Computed values

| compound | space group | system | method | remark | result |
|---|---|---|---|---|---|
| gas-phase formation of Zn(SiH3)(CH3) and SiH3CH3 from Zn(CH3)2 and Si2H6 by silylation | - | - | PW6B95-D3(BJ)//ωB97X-D3(BJ) | not checked against measurements | 298 K reaction enthalpy -34.4 kJ/mol |
| amorphous WO3 with an OH density of 4.1 nm⁻², as a model of native W oxide | - | reaction O-H* + Ru(EtCp)2 → O-Ru(EtCp)* + EtCpH (Ru(EtCp)2 = bis(ethylcyclopentadienyl)ruthenium) at a full inhibitor layer of butylphosphonic acid (bound by BuPO3H2 + OH* → PC4H10O3* + H2O; 1.4 per nm²), less one molecule per cell,, in-plane cell area 1.46 nm², pressure of the gas 10 Pa | transition-state theory on r²SCAN+rVV10 | not checked against measurements; from a constrained structure, not a true saddle; one patch of a glass that a learned potential made; with estimated vibrations | Arrhenius activation energy of the reaction from the adsorbed state at 250 °C 1.13 eV; log10 of the attempt frequency for reaction from the adsorbed state in s⁻¹ at 250 °C 13.2; log k (base 10, k in s⁻¹) for the surface reaction from the adsorbed state at 250 °C 2.2; common logarithm of the rate coefficient for the reverse process (per second) at 250 °C 12.7; log10 of the reaction probability per surface collision at 250 °C -4.8 |
| cobalt cluster containing 2 atoms, supported on aluminum(111) | - | lowest-energy geometry found, no chemical reaction with the support | r²SCAN+rVV10 | this method missed its lab check; the reference is hcp Co, though this method puts fcc lower | E_f/atom, referenced to the bulk metal 1.41 eV |
| gadolinium-doped wurtzite GaN (33.3% of cation sites) | - | (0001) film, +3% epitaxial strain, one Ga32Gd16N48 SQS supercell, single-domain state | PBEsol | not checked against measurements | e33 2.12 C/m²; e31 -0.46 C/m²; e15 -0.16 C/m²; effective piezoelectric stress coefficient e31,f of a clamped film -1.54 C/m² |
| wurtzite AlN | P63mc | O on N's site next to interstitial H, charge +1, spin 1/2, about Cs symmetry, nucleus: Al with 3 N at 1.87 to 1.89 Å, 1 H at 1.96 Å and 1 O at 1.98 Å, 1.96 Å from the atom with the most spin, mean of 2 alike | PBEsol on HSE06 geometries | this charge is never the stable one | e²qQ/h of ²⁷Al 13.1 MHz; local spin population from Voronoi analysis 0.010 electrons |
| gas-phase formation of Nb(SiCl3)F4 and HF from NbF5 and SiHCl3 by silylation | - | - | transition-state theory with Eckart tunneling on ωB97M-V//ωB97X-D3(BJ) | not checked against measurements | log10 of the reaction efficiency k/k_coll at 100 °C in the high-pressure limit -29.7; log10 of the reaction efficiency k/k_coll at 200 °C in the high-pressure limit -24.6; log10 of the reaction efficiency k/k_coll at 300 °C in the high-pressure limit -21.2; log10 of the reaction efficiency k/k_coll at 400 °C in the high-pressure limit -18.8 |
| pair of neutral K and Zn atoms in vacuum | - | lowest-lying electronic state obtained | scalar-relativistic r²SCAN | - | energy of the second-lowest electron configuration found relative to the lowest at r = 1.5 Å 0.67 eV; energy of the second-lowest electron configuration found relative to the lowest at r = 1.6 Å 0.58 eV; energy of the second-lowest electron configuration found relative to the lowest at r = 1.8 Å 0.41 eV; energy of the second-lowest electron configuration found relative to the lowest at r = 2 Å 0.25 eV; energy of the second-lowest electron configuration found relative to the lowest at r = 2.2 Å 0.09 eV; energy of the second-lowest electron configuration found relative to the lowest at r = 2.4 Å 0.08 eV |
| gas-phase reaction SeH(OEt) → Se + EtOH | - | - | PBE0-D3(BJ) | - | absolute value of the TS imaginary frequency 1510 cm-1; TS Se-H bond distance (cleaving bond) 1.591 angstrom; TS Se-O bond distance (cleaving bond) 1.977 angstrom; d(O-H) of the forming bond in the transition state 1.304 angstrom |
| a-In–Ga–Zn–O with cation ratio In:Ga:Zn = 1:2:1 | - | Ga atom (bonded to 4 O; 3.84 Å from the defect) at interstitial H (charge -1; as H on metal; nearest metals Zn at 1.6 Å, In at 1.9 Å, Ga at 2.8 Å, In at 2.9 Å and In at 2.9 Å) | r2SCAN | such values missed their lab check; a learned potential made the glass; usually not the lowest form at this charge | ⁷¹Ga QCC (C_Q) 18.3 MHz; asymmetry parameter of the nuclear quadrupole interaction 0.48 |
| adsorption complex of cyclo[CH2CH2CH2CH2CH2] on the (011) plane of MnP-type RhSi terminated by Si atoms (b the shortest axis, c the longest) | - | - | r²SCAN+rVV10//rev-vdW-DF2 | the same calculation in rev-vdW-DF2 missed its lab check | E_ads (negative if bound) -0.56 eV; E_form using CH4 gas and H2 gas as references 3.37 eV |
| HfO2, polar orthorhombic phase (Pca21) | - | biaxial strain +2% in the (101) film plane, domain-wall-free polarization switching through the t-phase | LDA | not checked against measurements | polarisation switching barrier 62.6 meV per formula unit; ferroelectric polarization P_s along c, half of the total reversal 2P_s 51.9 μC cm⁻² |
| elementary step CH3C(N)NCH(CH2)CH2* → CH3C(N)NCH(CH)CH2* + H* at the Al/Co-terminated (110) surface of CoAl | - | - | rev-vdW-DF2 | not checked against measurements | reaction energy relative to isolated adsorbed species, without coadsorbate interactions -0.13 eV |
| H2O adsorbed on fluorinated wurtzite ZnO(10-10), with 11.9 F per nm² | - | coverage 0.75 per nm², intact | RPBE-D3//r²SCAN+rVV10 | not checked against measurements; the surface is metastable, as it has a lower form | adsorption energy E_ads (negative = exothermic) -0.66 eV |
| amorphous InGaZnO4 (cooled at 3 K/ps) | - | O atom (neighbours Ga at 1.87 Å (which has 4 O), Zn at 1.97 Å (4 O), In at 2.07 Å (4 O); 3.95 Å from the defect) at an O vacancy holding two H (charge +1; as H2; the missing O was bonded to 1 In, 1 Ga and 1 Zn; nearest metals In at 2.1 Å, Zn at 2.4 Å, Zn at 2.9 Å, Ga at 3.0 Å and Ga at 3.2 Å) | LAK on r²SCAN geometries | a learned potential made the glass; it may ionize in a larger cell; this form is never the stable one in HSE06 | integrated s spin density within the atom's PAW sphere 0.006 electrons; p-projected spin density integrated over the atomic PAW sphere 0.060 electrons |
| GaN | P63mc | ordered alloy with Sc on 1 of 2 Ga sites, wurtzite structure, neutral GaScN2 cell of symmetry P3m1, Sc fills whole (0001) planes | r2SCAN | - | average cell edge a reduced to the host unit cell 3.367 angstrom; c_avg (host-cell basis) 5.256 angstrom; volume difference from the pure host crystal per scandium atom 5.9 Å3 |
| amorphous Si3N4 film surface with NH2 and NH site densities of 4.3 and 4.3 nm⁻², respectively | - | reaction N-H* + HfCl4 → N-HfCl3* + HCl at a full inhibitor layer of 1,2,4-triazole (bound by triazole + NH2* → C2H2N3* + NH3; 3.4 per nm²), less one molecule per cell,, supercell area of 1.16 nm² | HSE06-D3(BJ)//r²SCAN+rVV10 | not checked against measurements; an unconfirmed saddle; its edge-sharing tetrahedra may be unusually reactive; one patch of a glass that a learned potential made; the slab has a lower form | transition-state energy relative to the separated reactants 0.12 eV; activation barrier relative to the adsorbed state 2.19 eV; ΔE_TS, inhibited minus uninhibited surface, each at its best site 1.62 eV |
| cubic rocksalt (B1) AlN with boron and lutetium substituting 8.33% and 8.33% of the cations, respectively | - | σ = 0, single SQS configuration, Al40B4Lu4N48 | LDA | not checked against measurements | a-axis lattice constant 4.097 angstrom |
| reaction MoCp(NO)* → Mo(Cp)* + NO* on Mo(110) | - | - | harmonic transition-state theory on optB88-vdW//rev-vdW-DF2 | the same calculation in rev-vdW-DF2 missed its lab check on barriers; only an estimate, as no saddle converged | log10 of the rate constant of the forward reaction in s⁻¹ at 200 °C 3.4; log10 of the rate constant of the forward reaction in s⁻¹ at 300 °C 5.1; log10 of the rate constant of the forward reaction in s⁻¹ at 400 °C 6.4; common logarithm of the rate constant of the back reaction in s⁻¹ per site, at 300 °C and unit coverages 6.9 |
| gaseous Al(iPr)Cl | - | name: chloro(isopropyl)aluminium | r²SCAN-D4//ωB97X-D3(BJ) | not checked against measurements | vertical IP 7.53 eV; vertical electron affinity 1.00 eV; adiabatic electron affinity 1.37 eV; VDE (anion) 1.66 eV |
| gas-phase EI fragmentation HfF3(NH2) + e⁻ → [HfF2(NH2)]⁺ + F + 2e⁻ | - | - | ωB97M-V//ωB97X-D3(BJ) | not checked against measurements | minimum energy thermochemically required for the reaction at 0 K 14.07 eV |
| aqueous equilibrium [CoCl4(H2O)2]⁻ ⇌ [CoCl4(OH)]²⁻ + H2O + H⁺ | - | - | ωB97M-V/SMD//B3LYP-D4 with 12 explicit outer waters | this method missed its lab check; the method's mean absolute error on like measurements is 1.6 log units; a closed shell was kept, though an open one is lower | pK_a at 25 °C 10.1; standard Gibbs free energy of reaction at 25 °C 57.7 kJ/mol |
| Pca2₁ HfO2 with 6.25% Sc on cation sites and 3.12% F on anion sites | - | σ = 0, single SQS configuration, Hf30Sc2O62F2 | HSE06 on r²SCAN+rVV10 geometries | not checked against measurements | computed E_gap (counting any defect levels) 6.09 eV |
| 3C-SiC | F-43m | Co on C's site | DD-RSH-CAM | - | Co–C nearest-neighbour bond length for charge +3 2.05 angstrom; off-centre displacement of the Co atom at charge +3 1.45 angstrom; Co–C nearest-neighbour bond length for charge +2 2.10 angstrom; off-centre displacement of the Co atom at charge +2 1.34 angstrom; Co–Si nearest-neighbour bond length for charge +1 2.10 angstrom; off-centre displacement of the Co atom at charge +1 1.19 angstrom |
| SiMe3(NMe2) adsorbed on Si(100)-(2×1), with one H on each dimer atom | - | molecular adsorption, coverage 0.85 nm⁻² | r²SCAN+rVV10 | - | shortest nonbonded N···H distance between adsorbate N and surface H 2.29 angstrom |
| gas-phase dissociative ionization e⁻ + Rh(CO)(PMe3) → Rh(PMe3)⁺ + CO + 2 e⁻ | - | - | B2GP-PLYP-D3(BJ)//ωB97X-D3(BJ) | not checked against measurements | minimum energy thermochemically required for the reaction at 0 K 8.18 eV |
| t-Hf0.5Zr0.5O2 (110) slab in vacuum (P42/nmc, 6 cation layers) | - | indices based on a 3.6 × 3.6 × 5.2 Å unit cell, layered Hf/Zr ordering, 1 adsorbed HF per face, 26 Å² surface cell | LDA on r²SCAN+rVV10 geometries | not checked against measurements | E(parent bulk) − E(monoclinic P21/c bulk) 84.7 meV per cation |
| Ni adatom on Co(0001) | - | - | RPBE | - | adatom–Co bond length (shortest) at the most stable site 2.32 angstrom; Δz from the clean surface's topmost atom, at the most stable binding site 1.79 angstrom; Bader charge in the ground-state adsorption site -0.04 e; size of the adatom's Hirshfeld spin moment at its lowest-energy binding site 0.95 Bohr magnetons; hcp−fcc hollow-site energy difference -0.113 eV |
| MoF4 on Si-terminated Mo5Si3(110) | - | - | RPBE//rev-vdW-DF2 | the same calculation in rev-vdW-DF2 missed its lab check | E_ads (negative if bound) -1.23 eV; reaction energy of formation from solid molybdenum, gaseous HF and gaseous H2 -1.26 eV |
| the 180° domain wall on (11-20) in wurtzite ZnSe | - | the armchair inversion boundary | PBEsol | not checked against measurements | DW energy 159 mJ/m²; E_a for one-step motion of the whole domain wall, per unit area 129.1 mJ/m²; polarisation change across the domain wall 116.8 μC cm⁻² |
| MoOCl3 + HI → MoOCl2I + HCl protolysis transition state in the gas phase | - | S = 1/2 pathway | ωB97X-D3(BJ) | - | distance between the Mo and Cl atoms of the bond being broken 2.42 angstrom; Mayer bond order of the scissile molybdenum–chlorine bond 0.72; distance between the H and I atoms of the bond being broken 1.77 angstrom; Mayer bond order of the scissile hydrogen–iodine bond 0.63; bond-forming Mo···I distance 2.78 angstrom; Mayer bond order of the forming Mo-I bond 0.69 |
| bare Cu(111) | - | reaction HfCl4 → HfCl3* + Cl* at a full inhibitor layer of acetic acid (bound by AcOH → C2H3O2* + ½ H2; 6.7 per nm²), 1.48 nm² cell, gas at 10 Pa | transition-state theory on rev-vdW-DF2//r²SCAN+rVV10 | not checked against measurements; from a constrained structure, not a true saddle; the inhibitors move aside, over an unknown barrier; the top may be a constrained point on the way into the layer; with estimated vibrations | Arrhenius activation energy of the reaction from the adsorbed state at 250 °C 0.42 eV; log k (base 10, k in s⁻¹) for the surface reaction from the adsorbed state at 250 °C 9.4; common logarithm of the rate coefficient for the reverse process (per second) at 250 °C 0.9; log10 of the reaction probability per surface collision at 250 °C -1.2 |
| CsCl-type InLa | #221 | geometry optimized at the r²SCAN level | PBEsol | the lattice has imaginary phonons at 295 K in one or more functionals | ballistic conductance per unit area across the (001) plane 0.251 ×10¹⁵ S/m²; ballistic conductance per unit area across the (110) plane 0.254 ×10¹⁵ S/m²; ballistic conductance per unit area across the (111) plane 0.249 ×10¹⁵ S/m² |